r²SCAN+D3(BJ) run on KTiS2 (R3m), (11-20) surface, 7.1 Å film finished: valence band maximum below the vacuum level = 2.20 eV
r²SCAN+rVV10 run on hexagonal V2FePt6 (P-62m, No. 189) (remark: not the ground state) finished: DOS within ~0.2 eV of E_F = 0.674 states/eV per atom, spin polarization around the Fermi energy = -6.70 %, largest single-site spin moment (m_max) = 3.292 μB
r²SCAN+rVV10 run on trigonal TiMnTe4 (P-3m1, No. 164), neutral vacancy on the Ti sublattice (V_{Ti}), 24-site supercell finished: DOS within ~0.4 eV of E_F = 0.465 states/eV per atom, spin polarization around the Fermi energy = 20.99 %, net spin magnetization integrated over the cell = 11.85 μB, largest single-site spin moment (m_max) = 3.628 μB
r2SCAN meta-GGA run on monoclinic Ta2WMo8 (001) (C2/m, No. 12), slab thickness = 20.5 Å finished: work function = 3.72 eV
DFT (PBEsol) run on Ti3Sn (Cmcm), (010) surface, 5.2 Å film finished: surface energy = 1.75 J/m²
r2SCAN meta-GGA run on BaGe6 (P21/m), neutral B interstitial, 28-atom cell, Ba-rich finished: defect formation energy = 2.18 eV
PET-OMat-S (machine-learned potential) run on YSc3In2N6 (C2) finished: compression modulus = 174 GPa
r2SCAN meta-GGA run on Sc4OsCl4 (C2/c) finished: minimum atomic pair distance r_min = 2.684 Å